First-principles data

Within a search for hops corrected in HSE06 (with a learned potential, which alone relaxed some or all structures), Zn6Ga10Ge9N26 (No. 143) (ion: Cu, by: interstitial, directions: 1) is found to have a HSE06 migration barrier of interstitial Cu along the lowest-energy path of 5.17 eV. Within HSE06 (on a learned potential's structures, which DFT didn't relax again where its forces were small, with any size correction from that potential's own relaxations, and in HSE06's lattice), CaB2O4 (I-4) (ion: Cu, by: interstitial, directions: 1) is found to have a HSE06 migration barrier of interstitial Cu along the lowest-energy path of 1.71 eV. Within a search for hops corrected in HSE06 (with a learned potential, which alone relaxed some or all structures), corundum (Al2O3) (ion: Cu, by: interstitial, directions: 1) is found to have a HSE06 migration barrier of interstitial Cu along the lowest-energy path of 1.85 eV. Mg3In2Si3O12 (No. 62) (ion: Cu, by: interstitial, directions: 1) was studied in a search for hops corrected in HSE06 (with a learned potential, which alone relaxed some or all structures), where its HSE06 migration barrier of interstitial Cu along the lowest-energy path equals 2.59 eV.